DFT results

[r2SCAN] BaAuSn3 (space group I4mm): magnitude of the Au quadrupole coupling constant = 44.8 MHz, highest-frequency Au NQR line = 22.4 MHz
[r2SCAN] Cu2AuPS4 (space group I-42m): magnitude of the Au quadrupole coupling constant = 269 MHz, highest-frequency Au NQR line = 134 MHz